Computed values

formula, symmetry, functional, result
tetragonal Ir3SmP, "I4mm, No. 107", r2SCAN, V/N 17 A^3/atom
KBi2CuS4, Cmc21, r2SCAN, magnetization M 0.0 Bohr magnetons per atom